{"formula": "orthorhombic ordered Cd0.75Zn0.25Se", "sg": "Amm2, no. 38", "case": "v_Zn (q = 0), 32 atoms/cell", "xc": "r²SCAN", "mean outward shift of the defect site's first shell of neighbours [Å]": -0.014, "largest shift of a host atom [Å]": 0.102}
{"formula": "monoclinic HfTi3VN5", "sg": "Cm, no. 8", "case": "O_i (q = 0), 30-atom simulation cell, with respect to the elemental phases", "xc": "r²SCAN", "formation energy [eV]": 1.15}
{"formula": "monoclinic In4Se3S2", "sg": "C2/m, no. 12", "case": "Sb_Se (5-fold site), Sb doping level: 11.1%", "xc": "BEEF-vdW", "density of states within about 0.4 eV of the Fermi level [states/eV per atom]": 0.238}
{"formula": "orthorhombic Ni3AsS", "sg": "Pmc2_1, no. 26", "xc": "GGA-PBEsol", "elastic Debye temperature [K]": 261.2}